Crystal  Space group  System  Method  Result
Cu3In2Ga3P2S6  I-43m  light: 638, lifetime: 1, gap: HSE06, bands: semilocal  HSE06, with r2SCAN's spin-orbit correction  calculated band-gap energy (E_g) in the PV cell 1.84 eV
orthorhombic ZrMoBN  #63  -  r²SCAN  magnetization M 0.00 μ_B/atom